Simulation summary

compound & case & functional & remark & ⟨τ_ph-def⁻¹⟩ at 1.5 THz (mass difference only) [ns⁻¹] & ⟨τ_ph-def⁻¹⟩ at 2 THz (mass difference only) [ns⁻¹] & ⟨τ_ph-def⁻¹⟩ at 3 THz (mass difference only) [ns⁻¹] & ⟨τ_ph-def⁻¹⟩ at 4 THz (mass difference only) [ns⁻¹] \\
\hline
ZnO & Ga_Zn, q = +1, n_def = 1 × 10²⁰ cm⁻³, no scattering by free carriers & r2SCAN + T-matrix and Boltzmann transport & this method missed its lab check on dopants that give free carriers & 0.0046 & 0.018 & 0.25 & 0.33 \\